{"compound": "Ti2Ni2SiGe", "space_group": "P-4m2", "method": "MACE-MPA-0+D3(BJ) (machine-learned potential)", "enthalpy of mixing ΔH_mix from the F-43m end members TiNiSi and TiNiGe [meV atom⁻¹]": -1.554}